Calculated properties

[r2SCAN] MgZn₅S₅Se (space group No. 6), substitutional gold impurity at the zinc site (site 3 of 5), substituted fraction x = 1/20: net spin moment of the cell = 1 μB, largest spin moment on one atom = 0.252 μB
[r2SCAN] Ag₂SnSSe₂(0 1 0) surface (space group No. 36), 3.6 Å thick: ionization potential = 5.36 eV